{"formula": "amorphous In-Ga oxide (In:Ga = 1:1)", "case": "O atom (neighbours Ga at 1.87 Å (which has 3 O), Ga at 1.88 Å (4 O), In at 2.21 Å (6 O); 2.9 Å from the defect) at an O vacancy (charge +1; the missing O was bonded to 3 In and 1 Ga; nearest metals Ga at 1.8 Å, In at 2.3 Å, In at 2.6 Å, In at 2.7 Å and Ga at 3.6 Å)", "xc": "LAK on r²SCAN geometries", "remark": "a learned potential made the glass; this form is never the stable one in HSE06", "atomic s spin population ρs in the PAW sphere [electrons]": 0.007, "l = 1 projected spin population in the atom's PAW augmentation sphere [electrons]": 0.062}
{"formula": "tetragonal (P42/nmc) Hf0.5Zr0.5O2 with Ti on 37.5% of the cation sites", "case": "stress-free, one quasi-random Ti12Hf10Zr10O64 cell", "xc": "PBEsol", "remark": "not checked against measurements; the tetragonal cell is distorted, and is tetragonal only on average", "average high-frequency dielectric constant ε∞": 5.97}
{"formula": "CuAu-ordered GaAlAs2", "sg": "P-4m2", "case": "Cu on Ga's site, an ordered alloy", "xc": "HSE06", "remark": "may be too deep; this method missed its lab check on levels", "zero-phonon transition energy for electron capture by the q = -1 defect [eV]": 1.07, "reorganisation energy λ for electron capture by a centre of charge -1 [eV]": 0.13, "average phonon energy for electron capture in charge state -1 [meV]": 32, "Huang–Rhys factor (lower bound) for electron capture in the -1 charge state": 4.2, "classical electron capture barrier ΔEb (initial charge -1) [eV]": 1.63, "Eem (radiative e⁻ capture, initial charge -1) [eV]": 0.93}
{"formula": "a-In–Ga–Zn–O with cation ratio In:Ga:Zn = 4:1:1", "case": "O atom (of a hydroxyl; neighbours In at 2.20 Å (which has 6 O), Zn at 2.23 Å (4 O), In at 2.33 Å (6 O); H at 0.974 Å; 0.97 Å from the defect) at interstitial H (charge +1; as a hydroxyl; nearest metals In at 2.6 Å, Zn at 2.6 Å, In at 2.7 Å, In at 2.8 Å and Ga at 3.2 Å), broadening of 1 eV, energy axis shifted so the ZnO peak matches experiment", "xc": "r²SCAN with half a core hole", "remark": "such values missed their lab check; a learned potential made the glass", "X-ray absorption onset E_onset at the O K edge (0.25 Mb criterion) [eV]": 533.42, "E_centroid (O K-edge XAS, 528–548 eV) [eV]": 539.53, "O K-edge XANES peak energy (peak 1 of 3) [eV]": 536.4, "photon energy of O K-edge absorption peak 2 of 3 [eV]": 539.8, "position of the 3rd of 3 oxygen K-edge X-ray absorption peaks [eV]": 546.5}
{"formula": "Sc-doped polar orthorhombic Hf0.5Zr0.5O2 (Pca2₁) with Sc on 6.25% of cation sites and charge-compensating vacancies on 1.56% of O sites", "case": "(001) film, +3% biaxial strain, Hf15Zr15Sc2O63 SQS cell, homogeneous polarization switching with polar and spacer layers interchanged", "xc": "LDA", "remark": "not checked against measurements; probably an upper bound", "activation barrier for ferroelectric switching [meV per formula unit]": 12.7}
{"formula": "reaction Ni(tmeda)Cl2(g) + 3 SiH2Cl2(g) → NiSi2(s) + tmeda(g) + SiCl2(g) + 6 HCl(g)", "case": "tmeda: tetramethylethylenediamine", "xc": "CCSD(T) with measured sublimation enthalpies and rev-vdW-DF2's formation energy of the solid", "enthalpy of reaction at 298 K [eV]": 4.56}
{"formula": "dissociative attachment process e + BFBr2 → Br + BFBr⁻ in the gas phase", "xc": "PBE0-D3(BJ)//ωB97X-D3(BJ)", "remark": "not checked against measurements", "thermochemical threshold at 0 K [eV]": 2.83}
{"formula": "indium monophosphide", "sg": "F-43m", "case": "mode I cleavage on (110), interlayer spacing 2.09 Å at the cut, mixed In/P termination on both faces", "xc": "r2SCAN", "remark": "not checked against measurements", "ideal work of separation to form two surfaces relaxed with (1×1) periodicity [J m⁻²]": 1.44, "unrelaxed cleavage energy (total for both faces) [J m⁻²]": 2.26, "maximum traction under rigid separation [GPa]": 14.4, "opening displacement at peak traction [angstrom]": 0.64, "ideal work of separation per severed bond (no relaxation) [eV]": 1.74}
{"formula": "bare W(110)", "case": "reaction Mo(NMe2)4 → C8H23MoN4* + H* (by C-H scission; Mo(NMe2)4 = tetrakis(dimethylamido)molybdenum) at a full inhibitor layer of butanethiol (bound by BuSH → C4H9* + S* + ½ H2; 2.7 per nm²), 1.48 nm² cell, gas at 10 Pa", "xc": "transition-state theory on rev-vdW-DF2//r²SCAN+rVV10", "remark": "not checked against measurements; assumes that the H is carried off; with estimated vibrations", "log10(r_net / s⁻¹) per site at 150 °C, competing reactions neglected": -10.9, "log10(r_net / s⁻¹) per site at 250 °C, competing reactions neglected": -10.0, "log10(r_net / s⁻¹) per site at 350 °C, competing reactions neglected": -9.4}
{"formula": "molybdenum", "sg": "Im-3m", "case": "interstitial boron (B(i)), in 1 bar B2H6 + 1 bar H2, provided no compound precipitates", "xc": "RPBE on rescaled r²SCAN geometries", "remark": "the same calculation in r2SCAN missed its lab check on heats of solution; beyond the dilute limit, so only a formal value", "log10 of the boron solubility (atoms per host atom) at 800 °C": -1.5}
{"formula": "hydroxylated monoclinic ZrO2(-111), with 4.5 bridging OH per nm²", "case": "reaction RuCpEt(CO)2 → Ru(C5H5)(CO)2* + Et* (RuCpEt(CO)2 = dicarbonyl(cyclopentadienyl)(ethyl)ruthenium), 1.33 nm² cell", "xc": "r²SCAN+rVV10", "remark": "the saddle covers only part of the step", "transition-state Bader charge of the reacting Zr atom [e]": 2.63, "transition-state Bader charge of the reacting O atom [e]": -1.24, "transition-state Bader charge of the reacting Ru atom [e]": 0.89, "transition-state Bader charge of the reacting C atom [e]": -0.24}
{"formula": "SiO2 on the {0001} faces of 4H-SiC (structural model 4)", "case": "C atom (bonded to 4 Si at 1.83 to 1.91 Å; 2.7 Å from the defect's centre; 1.4 Å into the 4H-SiC from the interface at the Si face (0001) of 4H-SiC) at a C dangling bond (backed by three Si, a C adatom on the hollow site) (charge -1; 0.4 Å into the amorphous SiO2 from the interface at the Si face (0001) of 4H-SiC) in a stack", "xc": "r²SCAN ΔSCF on HSE06 geometries", "remark": "atoms' shifts narrowly missed their lab check; one small model of the interface", "C 1s core-level shift (CLS) referenced to the same atom in the defect-free cell [eV]": -0.71}